{"formula": "rhombohedral CsNa2RhCl6", "sg": "R-3", "xc": "DFT-PBEsol", "remark": "without LO-TO splitting", "highest zone-center phonon [cm-1]": 321}